When rhombohedral AgInS₂ (silver indium disulfide) (#160) is calculated with AM05, the density of states within about 0.4 eV of the Fermi level is 0.170 states/eV per atom.
When trigonal Na₂TiAlTe₄ (sodium titanium aluminum telluride) (#164) (superlattice, 2/2 stacking) is calculated with vdW-DF2, the volume is 29 Å³ per atom.
We ran OFR2 on monoclinic GePoS (#11) and found that its calculated band gap is 0.0 eV.
When CuAl (Pm-3m) is calculated with LDA (remark: doubtful: it includes the strain energy of another functional's geometry), the energy of formation is -0.2 eV per atom. Experiment gives CuAl (C2/m) a formation enthalpy of -9.8 kcal/mol (298 K).
We ran HSE06 on rhombohedral Cs₂BiSbS₄ (#160) (superlattice, 2/2 stacking) and found that its calculated band gap is 1.1 eV.
We ran LDA on TiCd (P4/nmm) and found that its density of states within about 0.4 eV of the Fermi level is 0.726 states/eV per atom.
When hexagonal ZrTiTe₂ (zirconium titanium telluride) (#187) (superlattice, 4/4 stacking) is calculated with HSE06, the calculated band gap is 0.0 eV.
When Hf3Zr3CN (P3) (1 + 1 superlattice) is calculated with PBEsol, the density of states within about 0.4 eV of the Fermi level is 0.781 states/eV per atom.
When orthorhombic CoAgPtNiAl₄ (#47) (superlattice, 1/1 stacking) is calculated with HSE06, the density of states within about 0.4 eV of the Fermi level is 0.223 states/eV per atom, the spin polarisation near the Fermi level is -11.52 % and the largest spin moment on one atom is 1.483 μB.
When hexagonal Hf₂Ru₂SiGe (#187) (superlattice, 1/1 stacking) is calculated with AM05, the density of states within about 0.4 eV of the Fermi level is 0.661 states/eV per atom.
We ran r2SCAN on Sc6BC (P2/m) (1 + 1 superlattice) and found that its volume is 21 Å³ per atom.
When orthorhombic TaCoIr intermetallic (#51) (superlattice, 2/2 stacking) is calculated with PET-OMat-S (machine-learned potential), the shear modulus (Hill average) is 116.8 GPa, the Young's modulus (Hill average) is 304.4 GPa, the Poisson's ratio (Hill average) is 0.303, the longitudinal speed of sound in a polycrystal is 4.959 km/s, the transverse speed of sound in a polycrystal is 2.635 km/s and the elastic Debye temperature is 361.8 K.